Simulation summary

GeSi$_{10}$C [P3m1], -3% biaxial strain parallel to (0001) / HSE12s / average volume per atom: 18 Å³ per atom
Ge$_{3}$P$_{2}$As [C2/m] / GGA-PBEsol / G$_{VRH}$: 36.47 GPa / Hill-averaged Young's modulus: 89.65 GPa / polycrystalline Poisson's ratio ν (Hill average): 0.229 / aggregate compressional wave velocity V$_{P}$: 4.634 km s⁻¹ / v$_{t}$ (polycrystal): 2.747 km s⁻¹ / elastic Debye temperature θ$_{D}$: 331.9 K
TiCuAl4 [Cmmm] / DFT-LDA / average volume per atom: 17 Å³ per atom
Mg$_{2}$SiGeSe$_{6}$ [R3] / r²SCAN+D3(BJ) / E$_{f}$: -0.7 eV atom⁻¹